Simulation summary

| compound | space group | theory | result |
|---|---|---|---|
| Fe3Al13 | R3c | r²SCAN | 3d-projected local density of states at the Fermi level per eV per iron atom 0.87; 3p-projected local density of states at the Fermi level per eV per aluminum atom 0.21 |
| CaScNi<sub>2</sub>As<sub>2</sub> | P6<sub>3</sub>/mmc | r²SCAN | 3d-projected local density of states at the Fermi level per eV per calcium atom 0.17; 3d-projected local density of states at the Fermi level per eV per scandium atom 0.22; 3d-projected local density of states at the Fermi level per eV per nickel atom 0.59; 4s-projected local density of states at the Fermi level per eV per arsenic atom 0.010; 4p-projected local density of states at the Fermi level per eV per arsenic atom 0.31 |
| MgAu<sub>14</sub>Sn | Amm2 | r²SCAN | 5d-projected local density of states at the Fermi level per eV per gold atom 0.090; 5s-projected local density of states at the Fermi level per eV per tin atom 0.11; 5p-projected local density of states at the Fermi level per eV per tin atom 0.49 |
| LaAuIn | P-62m | r²SCAN | 5d-projected local density of states at the Fermi level per eV per lanthanum atom 0.62; 4f-projected local density of states at the Fermi level per eV per lanthanum atom 0.063; 5d-projected local density of states at the Fermi level per eV per gold atom 0.051; 5s-projected local density of states at the Fermi level per eV per indium atom 0.023; 5p-projected local density of states at the Fermi level per eV per indium atom 0.35 |
| Ta<sub>2</sub>NbRh | P4<sub>2</sub>/mmc | r²SCAN | 5d-projected local density of states at the Fermi level per eV per tantalum atom 0.39; 4d-projected local density of states at the Fermi level per eV per niobium atom 0.47; 4d-projected local density of states at the Fermi level per eV per rhodium atom 0.32 |
| LaAg<sub>3</sub>Ga<sub>2</sub> | C2/m | r²SCAN | 5d-projected local density of states at the Fermi level per eV per lanthanum atom 1.04; 4f-projected local density of states at the Fermi level per eV per lanthanum atom 0.10; 4d-projected local density of states at the Fermi level per eV per silver atom 0.083; 4s-projected local density of states at the Fermi level per eV per gallium atom 0.043; 4p-projected local density of states at the Fermi level per eV per gallium atom 0.69 |
| SrCaAg | Pnma | r²SCAN | 4d-projected local density of states at the Fermi level per eV per strontium atom 0.69; 3d-projected local density of states at the Fermi level per eV per calcium atom 0.64; 4d-projected local density of states at the Fermi level per eV per silver atom 0.027 |
| ScZr2Sb | Cmcm | r²SCAN | 3d-projected local density of states at the Fermi level per eV per scandium atom 1.51; 4d-projected local density of states at the Fermi level per eV per zirconium atom 0.80; 5s-projected local density of states at the Fermi level per eV per antimony atom 0.012; 5p-projected local density of states at the Fermi level per eV per antimony atom 0.10 |